* amorphous SiKGeOx (Si:K:Ge = 50:30:20): r2SCAN+rVV10 (remark: a learned potential made the glass; the cells have voids; this method failed its lab check; its conductivities tend to be low) Allen-Feldman thermal conductivity (100 K) 0.350 W/(m K), Allen-Feldman thermal conductivity (150 K) 0.438 W/(m K), Allen-Feldman thermal conductivity (200 K) 0.493 W/(m K), Allen-Feldman thermal conductivity (250 K) 0.531 W/(m K), Allen-Feldman thermal conductivity (400 K) 0.599 W/(m K), Allen-Feldman thermal conductivity (500 K) 0.625 W/(m K)
* amorphous In-Ga-Zn-O (cation ratio In:Ga:Zn = 72:18:10): r2SCAN+rVV10 (remark: a learned potential made the glass; this method failed its lab check; its conductivities tend to be low) Allen-Feldman thermal conductivity (600 K) 0.876 W/(m K)
* amorphous As–Sb–Se (5 at.% As, 60 at.% Sb and 35 at.% Se): r2SCAN+rVV10 (remark: a learned potential made the glass; this method failed its lab check; its conductivities tend to be low) Allen-Feldman thermal conductivity (600 K) 0.180 W/(m K)
* amorphous HfTiTaOx (Hf:Ti:Ta = 67:25:8): r2SCAN+rVV10 (remark: a learned potential made the glass; this method failed its lab check; its conductivities tend to be low) Allen-Feldman thermal conductivity (100 K) 0.404 W/(m K), Allen-Feldman thermal conductivity (150 K) 0.568 W/(m K), Allen-Feldman thermal conductivity (200 K) 0.695 W/(m K), Allen-Feldman thermal conductivity (250 K) 0.790 W/(m K), Allen-Feldman thermal conductivity (400 K) 0.947 W/(m K), Allen-Feldman thermal conductivity (500 K) 0.997 W/(m K)
* amorphous In–Ge–S (10 at.% In, 5 at.% Ge and 85 at.% S): r2SCAN+rVV10 (remark: a learned potential made the glass; this method failed its lab check; its conductivities tend to be low) Allen-Feldman thermal conductivity (100 K) 0.149 W/(m K), Allen-Feldman thermal conductivity (150 K) 0.160 W/(m K), Allen-Feldman thermal conductivity (200 K) 0.166 W/(m K), Allen-Feldman thermal conductivity (250 K) 0.168 W/(m K), Allen-Feldman thermal conductivity (400 K) 0.172 W/(m K), Allen-Feldman thermal conductivity (500 K) 0.173 W/(m K)
* amorphous SnAlInZnOx (Sn:Al:In:Zn = 41:26:18:15): r2SCAN+rVV10 (remark: a learned potential made the glass; this method failed its lab check; its conductivities tend to be low) Allen-Feldman thermal conductivity (600 K) 0.916 W/(m K)
* amorphous AlSiKOx (Al:Si:K = 57:23:20): r2SCAN+rVV10 (remark: a learned potential made the glass; the cells have voids; this method failed its lab check; its conductivities tend to be low) Allen-Feldman thermal conductivity (100 K) 0.407 W/(m K), Allen-Feldman thermal conductivity (150 K) 0.573 W/(m K), Allen-Feldman thermal conductivity (200 K) 0.690 W/(m K), Allen-Feldman thermal conductivity (250 K) 0.775 W/(m K), Allen-Feldman thermal conductivity (400 K) 0.920 W/(m K), Allen-Feldman thermal conductivity (500 K) 0.969 W/(m K)
* amorphous hafnium silicon oxide (Hf0.72Si0.28O2): r2SCAN+rVV10 (remark: a learned potential made the glass; this method failed its lab check; its conductivities tend to be low) Allen-Feldman thermal conductivity (100 K) 0.346 W/(m K), Allen-Feldman thermal conductivity (150 K) 0.473 W/(m K), Allen-Feldman thermal conductivity (200 K) 0.569 W/(m K), Allen-Feldman thermal conductivity (250 K) 0.640 W/(m K), Allen-Feldman thermal conductivity (400 K) 0.761 W/(m K), Allen-Feldman thermal conductivity (500 K) 0.801 W/(m K)
* amorphous zinc silicon oxide (Si/(Zn+Si) = 0.22): r2SCAN+rVV10 (remark: a learned potential made the glass; this method failed its lab check; its conductivities tend to be low) Allen-Feldman thermal conductivity (100 K) 0.428 W/(m K), Allen-Feldman thermal conductivity (150 K) 0.538 W/(m K), Allen-Feldman thermal conductivity (200 K) 0.607 W/(m K), Allen-Feldman thermal conductivity (250 K) 0.654 W/(m K), Allen-Feldman thermal conductivity (400 K) 0.729 W/(m K), Allen-Feldman thermal conductivity (500 K) 0.753 W/(m K)
* amorphous SiCaOx (Si:Ca = 58:42): r2SCAN+rVV10 (remark: a learned potential made the glass; this method failed its lab check; its conductivities tend to be low) Allen-Feldman thermal conductivity (600 K) 0.973 W/(m K)
* amorphous HfZrSrOx (Hf:Zr:Sr = 51:40:9): r2SCAN+rVV10 (remark: a learned potential made the glass; this method failed its lab check; its conductivities tend to be low) Allen-Feldman thermal conductivity (100 K) 0.418 W/(m K), Allen-Feldman thermal conductivity (150 K) 0.582 W/(m K), Allen-Feldman thermal conductivity (200 K) 0.704 W/(m K), Allen-Feldman thermal conductivity (250 K) 0.790 W/(m K), Allen-Feldman thermal conductivity (400 K) 0.928 W/(m K), Allen-Feldman thermal conductivity (500 K) 0.970 W/(m K)
* amorphous ZnSnZrAlOx (Zn:Sn:Zr:Al = 29:28:22:21): r2SCAN+rVV10 (remark: a learned potential made the glass; this method failed its lab check; its conductivities tend to be low) Allen-Feldman thermal conductivity (600 K) 1.01 W/(m K)
* amorphous Si91Sr9 oxynitride with 60% N: r2SCAN+rVV10 (remark: a learned potential made the glass; this method failed its lab check; its conductivities tend to be low) Allen-Feldman thermal conductivity (600 K) 1.30 W/(m K)
* amorphous zirconium silicon hafnium oxide (Zr0.69Si0.26Hf0.05O2): r2SCAN+rVV10 (remark: a learned potential made the glass; this method failed its lab check; its conductivities tend to be low) Allen-Feldman thermal conductivity (600 K) 1.04 W/(m K)
* amorphous GaGeS (atomic ratio Ga:Ge:S = 20:50:30): r2SCAN+rVV10 (remark: a learned potential made the glass; this method failed its lab check; its conductivities tend to be low) Allen-Feldman thermal conductivity (100 K) 0.271 W/(m K), Allen-Feldman thermal conductivity (150 K) 0.308 W/(m K), Allen-Feldman thermal conductivity (200 K) 0.325 W/(m K), Allen-Feldman thermal conductivity (250 K) 0.333 W/(m K), Allen-Feldman thermal conductivity (400 K) 0.344 W/(m K), Allen-Feldman thermal conductivity (500 K) 0.346 W/(m K)
* amorphous Ge–Sb–Se (5 at.% Ge, 48 at.% Sb and 47 at.% Se): r2SCAN+rVV10 (remark: a learned potential made the glass; this method failed its lab check; its conductivities tend to be low) Allen-Feldman thermal conductivity (100 K) 0.152 W/(m K), Allen-Feldman thermal conductivity (150 K) 0.161 W/(m K), Allen-Feldman thermal conductivity (200 K) 0.164 W/(m K), Allen-Feldman thermal conductivity (250 K) 0.165 W/(m K), Allen-Feldman thermal conductivity (400 K) 0.167 W/(m K), Allen-Feldman thermal conductivity (500 K) 0.168 W/(m K)
* amorphous HfAlOx (Hf:Al = 59:41): r2SCAN+rVV10 (remark: a learned potential made the glass; this method failed its lab check; its conductivities tend to be low) Allen-Feldman thermal conductivity (600 K) 1.11 W/(m K)
* amorphous Ti35Zr6Te59 oxide: r2SCAN+rVV10 (remark: a learned potential made the glass; this method failed its lab check; its conductivities tend to be low) Allen-Feldman thermal conductivity (600 K) 0.776 W/(m K)
* amorphous Ga–Ge–Se (12 at.% Ga, 25 at.% Ge and 63 at.% Se): r2SCAN+rVV10 (remark: a learned potential made the glass; this method failed its lab check; its conductivities tend to be low) Allen-Feldman thermal conductivity (600 K) 0.187 W/(m K)
* amorphous Hf85Si15 oxynitride with 50% N: r2SCAN+rVV10 (remark: a learned potential made the glass; this method failed its lab check; its conductivities tend to be low) Allen-Feldman thermal conductivity (600 K) 0.908 W/(m K)
* amorphous TaLaOx (Ta:La = 62:38): r2SCAN+rVV10 (remark: a learned potential made the glass; this method failed its lab check; its conductivities tend to be low) Allen-Feldman thermal conductivity (100 K) 0.370 W/(m K), Allen-Feldman thermal conductivity (150 K) 0.491 W/(m K), Allen-Feldman thermal conductivity (200 K) 0.578 W/(m K), Allen-Feldman thermal conductivity (250 K) 0.640 W/(m K), Allen-Feldman thermal conductivity (400 K) 0.741 W/(m K), Allen-Feldman thermal conductivity (500 K) 0.773 W/(m K)
* amorphous SnZnHfOx (Sn:Zn:Hf = 66:27:7): r2SCAN+rVV10 (remark: a learned potential made the glass; this method failed its lab check; its conductivities tend to be low) Allen-Feldman thermal conductivity (600 K) 0.932 W/(m K)
* amorphous TaAlZrBaOx (Ta:Al:Zr:Ba = 59:18:18:5): r2SCAN+rVV10 (remark: a learned potential made the glass; this method failed its lab check; its conductivities tend to be low) Allen-Feldman thermal conductivity (600 K) 0.869 W/(m K)
* amorphous As–Te–Se (40 at.% As, 33 at.% Te and 27 at.% Se): r2SCAN+rVV10 (remark: a learned potential made the glass; this method failed its lab check; its conductivities tend to be low) Allen-Feldman thermal conductivity (100 K) 0.125 W/(m K), Allen-Feldman thermal conductivity (150 K) 0.130 W/(m K), Allen-Feldman thermal conductivity (200 K) 0.133 W/(m K), Allen-Feldman thermal conductivity (250 K) 0.134 W/(m K), Allen-Feldman thermal conductivity (400 K) 0.135 W/(m K), Allen-Feldman thermal conductivity (500 K) 0.135 W/(m K)
* amorphous NbLaOx (Nb:La = 53:47): r2SCAN+rVV10 (remark: a learned potential made the glass; this method failed its lab check; its conductivities tend to be low) Allen-Feldman thermal conductivity (100 K) 0.375 W/(m K), Allen-Feldman thermal conductivity (150 K) 0.497 W/(m K), Allen-Feldman thermal conductivity (200 K) 0.584 W/(m K), Allen-Feldman thermal conductivity (250 K) 0.646 W/(m K), Allen-Feldman thermal conductivity (400 K) 0.747 W/(m K), Allen-Feldman thermal conductivity (500 K) 0.778 W/(m K)
* amorphous BSiAlOx (B:Si:Al = 70:16:14): r2SCAN+rVV10 (remark: a learned potential made the glass; the cells have voids; this method failed its lab check; its conductivities tend to be low) Allen-Feldman thermal conductivity (100 K) 0.327 W/(m K), Allen-Feldman thermal conductivity (150 K) 0.441 W/(m K), Allen-Feldman thermal conductivity (200 K) 0.531 W/(m K), Allen-Feldman thermal conductivity (250 K) 0.605 W/(m K), Allen-Feldman thermal conductivity (400 K) 0.760 W/(m K), Allen-Feldman thermal conductivity (500 K) 0.829 W/(m K)
* amorphous BiPbZnOx (Bi:Pb:Zn = 63:24:13): r2SCAN+rVV10 (remark: a learned potential made the glass; the cells have voids; this method failed its lab check; its conductivities tend to be low) Allen-Feldman thermal conductivity (600 K) 0.435 W/(m K)
* amorphous B67H24N9 at 1.426 g/cm³: r2SCAN+rVV10 (remark: a learned potential made the glass; this method failed its lab check; its conductivities tend to be low) Allen-Feldman thermal conductivity (600 K) 0.827 W/(m K)
* amorphous Zn-Sn-In-O (cation ratio Zn:Sn:In = 63:22:15): r2SCAN+rVV10 (remark: a learned potential made the glass; this method failed its lab check; its conductivities tend to be low) Allen-Feldman thermal conductivity (600 K) 0.906 W/(m K)
* amorphous (In0.78Ga0.22)2O3: r2SCAN+rVV10 (remark: a learned potential made the glass; this method failed its lab check; its conductivities tend to be low) Allen-Feldman thermal conductivity (100 K) 0.448 W/(m K), Allen-Feldman thermal conductivity (150 K) 0.587 W/(m K), Allen-Feldman thermal conductivity (200 K) 0.682 W/(m K), Allen-Feldman thermal conductivity (250 K) 0.747 W/(m K), Allen-Feldman thermal conductivity (400 K) 0.846 W/(m K), Allen-Feldman thermal conductivity (500 K) 0.875 W/(m K)
* amorphous TiBiOx (Ti:Bi = 75:25): r2SCAN+rVV10 (remark: a learned potential made the glass; this method failed its lab check; its conductivities tend to be low) Allen-Feldman thermal conductivity (100 K) 0.413 W/(m K), Allen-Feldman thermal conductivity (150 K) 0.614 W/(m K), Allen-Feldman thermal conductivity (200 K) 0.762 W/(m K), Allen-Feldman thermal conductivity (250 K) 0.868 W/(m K), Allen-Feldman thermal conductivity (400 K) 1.04 W/(m K), Allen-Feldman thermal conductivity (500 K) 1.09 W/(m K)
* amorphous AlLaSiOx (Al:La:Si = 54:31:15): r2SCAN+rVV10 (remark: a learned potential made the glass; this method failed its lab check; its conductivities tend to be low) Allen-Feldman thermal conductivity (100 K) 0.389 W/(m K), Allen-Feldman thermal conductivity (150 K) 0.552 W/(m K), Allen-Feldman thermal conductivity (200 K) 0.669 W/(m K), Allen-Feldman thermal conductivity (250 K) 0.753 W/(m K), Allen-Feldman thermal conductivity (400 K) 0.891 W/(m K), Allen-Feldman thermal conductivity (500 K) 0.936 W/(m K)